* RbBS2, (11-20) thin film, roughly 8 Å in thickness, outermost Rb sites occupied by Cs: PBEsol E_vac − E_CBM 1.27 eV
* tetragonal TlKCl4(001) in I41/a, film thickness 11.3 Å: LDA E_vac − E_CBM 5.34 eV